DFT results

Compound & Case & Method & Remark & Zr 3d5/2 binding energy shift relative to the substrate peak [eV] \\
\hline
hydroxylated monoclinic ZrO2 (-111) facet with 4.5 μ-OH groups per nm² & surface Zr atom (bonded to 7 O; 1.6 Å below the adsorbate-free surface's top heavy atom) beside intact adsorbed acetone, coverage 0.75 per nm² & PBEsol ΔSCF on r2SCAN+rVV10 geometries & its lab check passed, but had no case like this; a bond of the surface opens; less sure for a transition metal in a compound & -0.23 \\